crystal; space group; case; theory; remark; result
wurtzite zinc telluride; -; free holes; r²SCAN with spin–orbit coupling; -; "Seebeck coefficient S at T = 600 K and doping concentration 1e+18 cm⁻³ 535 μV K⁻¹; Seebeck coefficient S at T = 600 K and doping concentration 1e+19 cm⁻³ 342 μV K⁻¹; Seebeck coefficient S at T = 600 K and doping concentration 1e+20 cm⁻³ 172 μV K⁻¹; Seebeck coefficient S at T = 600 K and doping concentration 1e+21 cm⁻³ 53 μV K⁻¹"
ZrSe2; P21/m; at 600 K; r2SCAN; -; "wavenumber below which vibrational modes carry 50% of the heat current 54 cm⁻¹; wavenumber below which vibrational modes carry 90% of the heat current 139 cm⁻¹"
Bi2In4S9; P21/m; -; r²SCAN with spin–orbit coupling; -; 900 K conductivity-to-relaxation-time ratio (undoped) 0.00016 ×10¹⁸ per Ω m s
SmCrS₃; Pnma; evaluated at temperature T = 300 K; r2SCAN; -; "phonon thermal conductivity along the a axis 2.8 W/m-K; κL along b 7.1 W/m-K; lattice thermal conductivity along the c axis 3.4 W/m-K"
Al2Se3; P3m1; at 600 K; r²SCAN+rVV10; -; "wavenumber below which vibrational modes carry 50% of the heat current 71 cm⁻¹; wavenumber below which vibrational modes carry 90% of the heat current 123 cm⁻¹"
langasite-type STGS; -; free carriers (electrons); HSE06 with spin–orbit coupling; -; "Seebeck coefficient S at T = 300 K and doping concentration 1e+18 cm⁻³ -443 μV K⁻¹; Seebeck coefficient S at T = 300 K and doping concentration 1e+19 cm⁻³ -250 μV K⁻¹; Seebeck coefficient S at T = 300 K and doping concentration 1e+20 cm⁻³ -96 μV K⁻¹; Seebeck coefficient S at T = 300 K and doping concentration 1e+21 cm⁻³ -36 μV K⁻¹"
BaMn(SO₄)₂; R3̄; -; r²SCAN+U; -; "hull distance 9 meV per atom; density 4.05 g/cm³"
CdGa₂SnAs₄; I4̄2m; free holes; r²SCAN with spin–orbit coupling; The undoped crystal's own electrons and holes change the coefficient by 10 μV/K or more up to 10¹⁹ per cm³ at 600 K and up to 10¹⁹ at 900 K, and the second set's often at heavier doping and lower temperature too. Those values, of which some even have their sign reversed, hang on the gap, and on giving electrons and holes the same relaxation time. r2SCAN usually makes a gap too narrow. HSE06 gives these bands a gap of 0.57 eV; "maximum power factor per unit relaxation time (PF/τ) at 300 K 8.6 ×10¹⁰ W/(m K² s); maximum power factor per unit relaxation time (PF/τ) at 600 K 31 ×10¹⁰ W/(m K² s); maximum power factor per unit relaxation time (PF/τ) at 900 K 59 ×10¹⁰ W/(m K² s)"